{"compound": "Hf2P2S", "space_group": "P-3m1", "method": "DFT-PBE", "remark": "without LO-TO splitting", "highest-frequency Γ mode without LO–TO splitting [1/cm]": 335}